According to r²SCAN+rVV10//rev-vdW-DF2, the elementary step CH₂C(C)C(C)CHO* + * → CH₂C(C)C(C)CO* + H* on Ru(0001) (remark: the same calculation in rev-vdW-DF2 missed its lab check) has an Ea from the adsorbed reactant of 0.87 eV.